First-principles data

crystal; space group; functional; result
Ca2Co3MgNaSi3; P4/nmm; r²SCAN+rVV10; "shear modulus 37 GPa; Young's modulus of elasticity 87 GPa"
Al2Ba2O8Si2Te; R-3; r2SCAN; "calculated density 3.74 g/cm^3; energy relative to competing phases 19 meV atom⁻¹; cohesive energy (E_coh) 6.14 eV/atom"
As3GeHf2; P-4m2; r2SCAN; "calculated density 9.74 g/cm^3; energy relative to competing phases 20 meV atom⁻¹; cohesive energy (E_coh) 4.99 eV/atom; electronic density of states at the Fermi level N(EF) 0.31 per eV per atom"
CsSm63; Fm-3m; r2SCAN; atomic volume 34 Å3/atom